Simulation summary

When a 2D sheet of h-boron nitride (P63/mmc) (3-layer) is calculated with rMGGAC, the ionisation energy is 6.19 eV.